* t-ZrO2 (space group P42/nmc) co-doped with 3.12% La and 3.12% Y on cation sites plus 1.56% compensating V_O per O site, fully relaxed, single Zr30LaYO63 SQS: r²SCAN+rVV10 (remark: this method missed its lab check) average low-frequency dielectric constant at constant strain 46.6, lowest eigenvalue of the clamped static dielectric tensor 21.1, middle principal static relative permittivity at fixed strain 53.3, largest principal static ε_r at constant strain 65.3
* ZrO2, tetragonal, S.G. P42/nmc, cation sites 12.5% Sc and 12.5% Nb, fully relaxed, single Zr24Sc4Nb4O64 SQS: r²SCAN+rVV10 (remark: this method missed its lab check) average low-frequency dielectric constant at constant strain 46.4, lowest eigenvalue of the clamped static dielectric tensor 19.9, middle principal static relative permittivity at fixed strain 54.8, largest principal static ε_r at constant strain 64.4
* perovskite (BaTiO3)_8 cell with 1 O missing and Ba occupying 1 of the Ti positions, lowest-energy configuration found, relaxed at zero stress, space group Cm, pseudocubic axes a ≤ b ≤ c, single domain, clamped, 0 K: LDA (remark: the same calculation in r2SCAN+rVV10 missed its lab check; the cell is polar, so this may be a frozen ferroelectric's response; its symmetry isn't settled) mean zero-frequency dielectric permittivity ε(0) 57.3, static dielectric constant along a 76.6, ε_b(0) 76.6, total (ionic + electronic) dielectric constant in the c direction 18.5
* polar orthorhombic ZrO2 (space group Pca2_1) with 12.5% of the cations replaced by Sc and 12.5% by Ta, fully relaxed, single Zr24Sc4Ta4O64 SQS: HSE06 average low-frequency dielectric constant at constant strain 25.2, ε_a at fixed strain (static, long axis) 21.3, static dielectric tensor component ε_22 at constant strain 27.3, ε_cc(0) at fixed strain, c being the polar axis 26.9
* Ca-doped anatase TiO2 with 1 Ca substituting for Ti and 1 oxygen vacancy per 12 formula units, most stable arrangement identified, unstressed, Cm (No. 8), ideal anatase frame with a ≤ b, mechanically clamped monodomain at 0 K: r²SCAN+rVV10 with PBEsol's Born charges and ε∞ (remark: this method missed its lab check) mean zero-frequency dielectric permittivity ε(0) 39.1, static dielectric constant along a 38.5, ε_b(0) 55.5, total (ionic + electronic) dielectric constant in the c direction 23.2
* polar Pca2₁ ZrO2 containing Sr on 6.25% of cation sites together with compensating O-site vacancies on 3.12% of O sites, (001) film, in-plane biaxial strain -2%, a single quasi-random Zr30Sr2O62 configuration: r2SCAN (remark: not checked against measurements) average low-frequency dielectric constant at constant strain 24.6, static dielectric constant perpendicular to the film plane at constant strain 28.7, direction-averaged optical permittivity 4.91, ε_a at fixed strain (static, long axis) 21.2, static dielectric tensor component ε_22 at constant strain 23.8, ε_cc(0) at fixed strain, c being the polar axis 28.7
* monoclinic (P21/c) HfO2 with Ca on 3.12% of the cation sites and compensating vacancies on 1.56% of the O sites, clamped to the polar phase's (111) plane at -2% biaxial strain, in its own lowest orientation, one quasi-random Hf31CaO63 cell: r2SCAN (remark: not checked against measurements; the monoclinic phase is strongly distorted) average low-frequency dielectric constant at constant strain 20.4, clamped static ε_⊥, with the long axis at approx. 55° and the twofold axis at approx. 55° to the film normal and the normal within its acute angle 19.7, direction-averaged optical permittivity 4.49, lowest eigenvalue of the clamped static dielectric tensor 14.8, middle principal static relative permittivity at fixed strain 20.1, largest principal static ε_r at constant strain 26.4
* t-ZrO2:Fe (P42/nmc) with 6.25% Fe on the cation sublattice and 1.56% charge-compensating V_O on the O sublattice, fully relaxed, single Zr30Fe2O63 SQS: LDA (remark: the same calculation in r2SCAN+rVV10 missed its lab check; the cell is held, and may deform if free) average low-frequency dielectric constant at constant strain 40.2, lowest eigenvalue of the clamped static dielectric tensor 22.4, middle principal static relative permittivity at fixed strain 45.8, largest principal static ε_r at constant strain 52.3
* anatase polymorph of TiO2 with 2 Al and 1 Mo incorporated substitutionally at Ti sites for every 16 formula units, lowest-energy configuration found, relaxed to zero stress, space group P-4m2, parent anatase axes with a ≤ b, single domain at 0 K and constant strain: r²SCAN+rVV10 with PBEsol's Born charges and ε∞ (remark: this method missed its lab check) mean zero-frequency dielectric permittivity ε(0) 37.8, static dielectric constant along a 44.0, ε_b(0) 44.0, total (ionic + electronic) dielectric constant in the c direction 25.5
* P42/nmc-phase ZrO2 with 6.25% Sc cation substitution, charge-compensated by vacancies on 1.56% of O sites, plus uncompensated vacancies on another 3.12% of O sites, fully relaxed, single Zr30Sc2O61 SQS: r2SCAN (remark: the same calculation in r2SCAN+rVV10 missed its lab check) average low-frequency dielectric constant at constant strain 44.6, lowest eigenvalue of the clamped static dielectric tensor 20.2, middle principal static relative permittivity at fixed strain 54.1, largest principal static ε_r at constant strain 59.6
* Gd–Ga co-doped polar o-phase ZrO2 (Pca2_1) with Gd on 3.12% and Ga on 3.12% of cation sites, compensated by vacancies on 1.56% of O sites, fully relaxed, single Zr30GdGaO63 SQS: r2SCAN average low-frequency dielectric constant at constant strain 27.3, ε_a at fixed strain (static, long axis) 22.0, static dielectric tensor component ε_22 at constant strain 28.2, ε_cc(0) at fixed strain, c being the polar axis 31.6
* Ce-doped tetragonal Hf0.5Zr0.5O2 (P42/nmc) with 6.25% of the cation sites substituted, -2% biaxial strain relative to the polar phase's (001) plane, lowest-energy orientation for this phase, one Hf15Zr15Ce2O64 SQS cell: r2SCAN (remark: the same calculation in r2SCAN+rVV10 missed its lab check) average low-frequency dielectric constant at constant strain 46.9, clamped out-of-plane static dielectric constant with the c axis lying in the film plane 64.6, lowest eigenvalue of the clamped static dielectric tensor 19.3, middle principal static relative permittivity at fixed strain 56.6, largest principal static ε_r at constant strain 64.8